DFT results

compound, space group, case, theory, remark, result
hexagonal RbScTe2, "P63/mmc, No. 194", "neutral native Rb interstitial (Rb_i), 32-atom supercell, referenced to the pure elements", DFT-HSE06, doubtful: it includes the strain energy of another functional's geometry, formation energy 1.9 eV
monoclinic In4AlAs4Sb, "Cm, No. 8", -, DFT-PBEsol, -, volume 28 Å³ per atom